Simulation summary

When S substituting for Ge (next to 2 Ge and 2 Si) in SiGe (space group I-4m2) (under -0.8% of biaxial strain in the (001) plane, 1 in 15) is calculated with PET-OMAD-S (machine-learned potential), the substitutional energy is 1.12 eV.
We ran rSCAN on Pb10ZnCdTe12 (space group C2/m) (remark: doubtful: it includes the strain energy of another functional's geometry) and found that its enthalpy of mixing ΔH_mix from the C2/m end members Pb5ZnTe6 and Pb5CdTe6 is 0.186 meV atom⁻¹.
We ran LDA on a neutral tellurium-site vacancy (site 1 of 2) in Ga4Te2SeS (space group P3m1) (32-atom supercell, referenced to the pure elements) (remark: doubtful: it includes the strain energy of another functional's geometry) and found that its E_form is 2.33 eV.
We ran GGA-PBE on C substituting for N in Ga3NP2 (space group P3m1) (1 in 4) (remark: doubtful: it includes the strain energy of another functional's geometry) and found that its substitutional energy is 1.58 eV.
We ran GGA-PBEsol on ordered Sn0.5Si0.5O2 (space group P2) and found that its me* is 0.49 m0.
We ran GGA-PBE on a neutral Ga interstitial in GaP (space group R-3m) (28-atom cell) and found that its largest atomic shift in the host crystal is 0.211 Å.
We ran r²SCAN on the (0 0 1) facet of rutile titanium dioxide (14.6 Å slab) and found that its electron affinity χ is 3.67 eV. In experiments on TiO2 (rutile, P42/mnm), the electron affinity is 3.9 eV (approximate).
When Pd3Pt2NiSi2Ge (space group Pm) is calculated with r²SCAN, the density of states within about 0.4 eV of the Fermi energy is 0.236 states/eV per atom and the enthalpy of mixing ΔH_mix from the Pm end members Pd3Pt2NiGe3 and Pd3Pt2NiSi3 is -13.20 meV atom⁻¹.
When the (0001) surface of Ag3Cd (space group P63/mmc) (7.1 Å film) is calculated with GGA-PBE (remark: doubtful: it includes the strain energy of another functional's geometry), the surface energy per unit area is 0.59 J/m^2.
When Al2NP (space group R-3m) is calculated with PET-OMAD-S (machine-learned potential), the single-crystal elastic constant C44 is 96.69 GPa, the Poisson's ratio (Hill) is 0.345, the aggregate compressional wave velocity VP is 8.140 km/s, the isotropic aggregate VS is 3.956 km/s and the Debye temperature from elastic constants is 580.8 K.
When the (11-20) facet of CdZn2Te3 (space group P3m1) (6.7 Å slab) is calculated with GGA-PBEsol, the ionization potential (IP) is 5.32 eV.
We ran GGA-PBEsol on the (11-20) facet of NbVC (space group P3m1) (6.0 Å slab) and found that its density of states within about 0.2 eV of the Fermi energy is 0.960 states/eV per atom.
When an ultrathin sheet of GeCrTe3 is calculated with HSE, the ionization potential (IP) is 5.32 eV.
We ran r²SCAN on the (11-20) surface of Al2PAs (space group R3m) (11.8 Å film) and found that its ionization potential (IP) is 5.79 eV.
We ran PW91 on the (1 1 0) facet of chalcopyrite zinc silicon phosphide (space group I-42d) (9.6 Å slab) and found that its electron affinity χ is 4.62 eV.
When ScInAl2O6 (space group R3) is calculated with LAK (remark: doubtful: it includes the strain energy of another functional's geometry), the enthalpy of mixing ΔH_mix from the R3c end members ScAlO3 and InAlO3 is 4.007 meV atom⁻¹.
When silicon substituting for gallium (site 4 of 7) in Ga7As3PSb3 (space group P1) (1 out of 14) is calculated with GGA-PBE, the lattice constant a is 7.247 Å, the b-axis length is 7.229 Å, the c lattice constant is 7.286 Å, the mean dopant–neighbour distance over the 4 closest atoms is 2.512 Å and the change in average atomic volume is 0.960 %.
We ran PET-OMat-S (machine-learned potential) on the (1 1 0) facet of half-Heusler TiNiSi (5.9 Å slab) and found that its surface energy per unit area is 2.26 J/m^2.
When the (1 0 0) facet of CGeSi4 (space group Imm2) (3.6 Å slab) is calculated with GGA-PBEsol, the surface energy per unit area is 0.96 J/m^2.
When a neutral tungsten-site vacancy in a sheet of TaWSe4 (supercell of 36 atoms) is calculated with vdW-DF, the density of states within about 0.4 eV of the Fermi energy is 0.493 states/eV per atom.
We ran HSE06@PBE on the (1 1 0) facet of ordered Mg0.5Cd0.5S (space group P4/mmm) (15.9 Å slab) and found that its electron affinity χ is 4.26 eV.
When SnBiSbS4 (space group R3m) is calculated with rVV10 (remark: doubtful: the k-points may have missed a band edge, or a crossing of bands), the calculated band-gap energy is 0.58 eV.
When cubic Ag2O (space group Pn-3m) is calculated with GGA-PBEsol, the lattice constant a is 4.704 Å, the calculated density is 7.394 g cm⁻³, the ⟨dNN⟩ is 2.037 Å and the minimum atomic pair distance r_min is 2.037 Å. Experimentally, it has a = 4.734 Å (cuprite type) and a density of 7.143 g/cm³.
When the (0 0 1) facet of YGaO3 (space group C2/m) (6.0 Å slab) is calculated with GGA-PBE (remark: doubtful: it includes the strain energy of another functional's geometry), the surface energy per unit area is 1.23 J/m^2.
When an ultrathin sheet of vanadium(III) bromide (VBr3) is calculated with HSE (remark: doubtful: the cells may be in different spin or electronic states, so their differences needn't come from the stated change), the ionization potential (IP) is 7.55 eV.
We ran GGA-PBEsol on a neutral Mg vacancy in MgCr2O4 (space group Fd-3m) (28-atom cell, from the pure elements) (remark: not the ground state) and found that its E_form is 4.50 eV.
We ran GGA-PBEsol on ordered ReSi0.5Ge0.5 (space group P21) and found that its density of states within about 0.2 eV of the Fermi energy is 0.688 states/eV per atom.
We ran r²SCAN on a neutral N vacancy (next to 2 Ga, 1 Sc and 1 Y) in ScGaYAlN4 (space group Pm) (32-atom cell) and found that its calculated max. energy gap near EF is 0.696 eV and its calculated HOMO-LUMO gap is 0.313 eV.
We ran r²SCAN on the (001) surface of SC16 GaAs (space group Pa-3) (3.5 Å film) and found that its ⟨dNN⟩ is 2.396 Å, its distance between the top and bottom atomic planes of the slab is 2.213 Å and its minimum atomic pair distance r_min is 2.396 Å.
When indium substituting for germanium (site 3 of 6) in Ge6SiC (space group P3m1) (1 out of 24) is calculated with r²SCAN, the density of states within about 0.4 eV of the Fermi energy is 0.118 states/eV per atom.
We ran rigid-ion Morse (force field) on cubic BaTiO3 (space group Pm-3m) and found that its aggregate compressional wave velocity VP is 6.807 km/s, its isotropic aggregate VS is 3.812 km/s and its Debye temperature from elastic constants is 539.7 K. Experimentally, BaTiO3 (P4mm) has a longitudinal speed of sound of 5.5 km/s (sample density 5.6 g/cm3) and a transverse speed of sound of 3160 m/s (298 K, poled ceramic, constant D (piezoelectrically stiffened)).
We ran PET-OMat-S (machine-learned potential) on Au4PbSiP4 (space group Amm2) (remark: doubtful: the cell and its end members may not have kept one structure) and found that its enthalpy of mixing ΔH_mix from the Cmcm end members Au2PbP2 and Au2SiP2 is -10.52 meV atom⁻¹.